Simulation summary

monoclinic hafnium oxide (#14), Ru dopant on a Hf site (Ru_Hf), charge -3, spin 1/2, about C1 symmetry, nucleus: O with 3 Hf at 2.04 to 2.20 Å and 1 Ru at 2.06 Å, 2.06 Å from the atom with the most spin by HSE (remark: this charge is never the stable one) → principal component of A(¹⁷O) with the smallest absolute value 0.55 MHz, principal component of A(¹⁷O) with the second-largest magnitude 1.94 MHz, ¹⁷O A-tensor eigenvalue of largest magnitude 2.62 MHz, core-polarization contribution to the ¹⁷O isotropic hyperfine coupling constant -0.43 MHz
alpha-quartz SiO2 (P3221), B on Si's site next to interstitial H, charge +1, spin 1/2, about C1 symmetry, nucleus: O with 1 B at 1.48 Å and 1 Si at 1.71 Å, with the most spin by HSE (remark: HSE06, which gave the structure, may spread the hole too far) → principal component of A(¹⁷O) with the smallest absolute value 52.5 MHz, principal component of A(¹⁷O) with the second-largest magnitude 52.6 MHz, ¹⁷O A-tensor eigenvalue of largest magnitude -240 MHz, core-polarization contribution to the ¹⁷O isotropic hyperfine coupling constant 81.8 MHz
corundum (alumina), complex of a C dopant on an Al site and the Al vacancy (C_Al–V_Al), charge +2, spin 2, about C1 symmetry, nucleus: O with 3 Al at 1.87 to 1.94 Å, 5.07 Å from the atom with the most spin, mean of 2 alike by HSE (remark: the ground state is unsure) → principal component of A(¹⁷O) with the smallest absolute value 18.0 MHz, principal component of A(¹⁷O) with the second-largest magnitude 18.2 MHz, ¹⁷O A-tensor eigenvalue of largest magnitude -72.4 MHz, core-polarization contribution to the ¹⁷O isotropic hyperfine coupling constant 25.3 MHz